{"compound": "F_O defect in melt-quenched amorphous InGaZnO4 (quench rate: 3 K/ps)", "system": "on O site, pre-defect bond distances to Ga/Zn/In = 1.87/2.06/2.12 Å", "method": "HSE06", "remark": "a learned potential made the glass; not checked against measurements; one site in one model; includes a lasting rearrangement of the glass", "reaction energy of filling the O vacancy (negative if favourable) (from ½F2, charge 0 when empty and +1 when filled, Fermi level at the conduction band minimum) [eV]": -4.54, "reaction energy of filling the O vacancy (negative if favourable) (from ½F2, charge +2 when empty and +1 when filled, Fermi level at the conduction band minimum) [eV]": -4.72}